Q: What does RPBE at r2SCAN's lattice give for Be at the Ga position next to P at the N position in wurtzite gallium mononitride (defect charge 0, Cs point symmetry)?
A: The mean distance from Be to 3 N neighbours (for the defect's Be) is 1.726 Å.